DFT results

gas-phase dissociative electron attachment e⁻ + AlMe2(SiMe3) → AlMe2 + SiMe3⁻ | B2GP-PLYP-D3(BJ)//ωB97X-D3(BJ) (remark: not checked against measurements) | thermochemical threshold energy at 0 K: 2.13 eV
the gas-phase dissociative ionization e⁻ + GaMe3(SMe2) → GaMe2(SMe2)⁺ + CH3 + 2 e⁻ | PBE0-D3(BJ)//ωB97X-D3(BJ) (remark: not checked against measurements) | thermochemical threshold energy at 0 K: 8.06 eV
the gas-phase dissociative electron attachment e⁻ + C6H5Br → C6H4Br (SMILES Brc1[c]cccc1) + H⁻, parent molecule: bromobenzene | ωB97M-V//ωB97X-D3(BJ) (remark: not checked against measurements) | thermochemical threshold energy at 0 K: 4.12 eV
gas-phase dissociative electron attachment e⁻ + AlMe3(thf) → AlMe2(thf)⁻ (as loosely held pieces) + CH3, thf: tetrahydrofuran | B2GP-PLYP-D3(BJ)//ωB97X-D3(BJ) (remark: not checked against measurements) | thermochemical threshold energy at 0 K: 3.40 eV
appearance of O⁺ from gaseous RuOI2 under electron impact (co-products: RuI2 + 2 e⁻) | PBE0-D3(BJ)//ωB97X-D3(BJ) (remark: not checked against measurements; a ground state's spin is unsure) | thermochemical threshold energy at 0 K: 18.05 eV
gas-phase dissociative electron attachment e⁻ + Al(iPr)Cl2 → AlCl2 + iPr⁻ | PBE0-D3(BJ)//ωB97X-D3(BJ) (remark: not checked against measurements) | thermochemical threshold energy at 0 K: 3.34 eV
gas-phase dissociative ionization e⁻ + MoMeCl4 → MoCl4⁺ + CH3 + 2 e⁻ | B2GP-PLYP-D3(BJ)//ωB97X-D3(BJ) (remark: not checked against measurements) | thermochemical threshold energy at 0 K: 9.68 eV
gas-phase dissociative electron attachment e⁻ + HfEtCl → HfEt⁻ + Cl | CCSD(T)//ωB97X-D3(BJ) (remark: not checked against measurements; the spin-orbit correction may lower a closed shell slightly too much) | thermochemical threshold energy at 0 K: 5.19 eV
gas-phase dissociative ionization e⁻ + ZnMe(nBu) → ZnMe + nBu⁺ (rearranged) + 2 e⁻ | r2SCAN-D4//ωB97X-D3(BJ) (remark: not checked against measurements) | thermochemical threshold energy at 0 K: 9.80 eV
gas-phase dissociative electron attachment e⁻ + Te(vinyl)Cl → TeCl + C2H3⁻ | r2SCAN-D4//ωB97X-D3(BJ) (remark: not checked against measurements) | thermochemical threshold energy at 0 K: 1.99 eV
the gas-phase dissociative ionization e⁻ + AlH3(py) → AlH2(py)⁺ + H + 2 e⁻, py: pyridine | r2SCAN-D4//ωB97X-D3(BJ) (remark: not checked against measurements) | thermochemical threshold energy at 0 K: 8.63 eV
reaction ZnHBr(g) + e⁻ → ZnBr⁺(g) + H⁻(g) + e⁻ | PBE0-D3(BJ)//ωB97X-D3(BJ) (remark: not checked against measurements) | thermochemical threshold energy at 0 K: 11.32 eV
non-resonant production of the Be⁺/O⁻ ion pair by electron impact on gaseous BeO | PBE0-D3(BJ)//ωB97X-D3(BJ) (remark: not checked against measurements) | thermochemical threshold energy at 0 K: 12.00 eV
gas-phase dissociative electron attachment e⁻ + AlH(NEtMe) → AlH + NEtMe⁻ | B2GP-PLYP-D3(BJ)//ωB97X-D3(BJ) (remark: not checked against measurements) | thermochemical threshold energy at 0 K: 1.94 eV
dissociative electron capture by gaseous Zr(SiH3)Cl3 to give Zr(SiH3)Cl2⁻ and atomic chlorine | CCSD(T)//ωB97X-D3(BJ) (remark: not checked against measurements) | thermochemical threshold energy at 0 K: 3.37 eV
appearance of Cl⁺ from gaseous ZrOCl2 under electron impact (co-products: ZrOCl + 2 e⁻) | PBE0-D3(BJ)//ωB97X-D3(BJ) (remark: not checked against measurements) | thermochemical threshold energy at 0 K: 17.97 eV
gas-phase dissociative ionization e⁻ + SiH2(OiPr) → SiH2⁺ + OiPr + 2 e⁻ | r2SCAN-D4//ωB97X-D3(BJ) (remark: not checked against measurements) | thermochemical threshold energy at 0 K: 12.79 eV
the gas-phase dissociative electron attachment e⁻ + GaMeF2 → GaMeF + F⁻ | ωB97M-V//ωB97X-D3(BJ) (remark: not checked against measurements) | thermochemical threshold energy at 0 K: 2.12 eV
gas-phase ion-pair formation e⁻ + IrMe(CO)2 → Ir(CO)2⁻ + CH3⁺ + e⁻ | r2SCAN-D4//ωB97X-D3(BJ) (remark: not checked against measurements) | thermochemical threshold energy at 0 K: 10.27 eV
gas-phase dissociative electron attachment e⁻ + TeH(OSiMe3) → Te(OSiMe3) + H⁻ | ωB97M-V//ωB97X-D3(BJ) (remark: not checked against measurements) | thermochemical threshold energy at 0 K: 1.80 eV
gas-phase dissociative ionization e⁻ + AlCl(SMe) → AlCl + SMe⁺ + 2 e⁻ | ωB97M-V//ωB97X-D3(BJ) (remark: not checked against measurements) | thermochemical threshold energy at 0 K: 10.79 eV
the gas-phase ion-pair formation e⁻ + ZnH(SH) → ZnH⁺ + SH⁻ + e⁻ | PBE0-D3(BJ)//ωB97X-D3(BJ) (remark: not checked against measurements) | thermochemical threshold energy at 0 K: 9.34 eV
gas-phase dissociative electron attachment e⁻ + SeH(iPr) → Se(iPr) + H⁻ | r2SCAN-D4//ωB97X-D3(BJ) (remark: not checked against measurements) | thermochemical threshold energy at 0 K: 2.49 eV
the gas-phase dissociative ionization e⁻ + Si(nPr)(OMe)2 → Si(OMe)2 + nPr⁺ (rearranged) + 2 e⁻ | PBE0-D3(BJ)//ωB97X-D3(BJ) (remark: not checked against measurements) | thermochemical threshold energy at 0 K: 8.85 eV